When Ba1 H3 Rb1 (P4/nmm) (ion: H, by: vacancy) is calculated with the learned potential PET-MAD (on structures that it relaxed and DFT didn't), the migration barrier for H by vacancies, by a learned potential is 0.39 eV and the migration barrier for H by vacancies in all three directions, by a learned potential is 0.98 eV.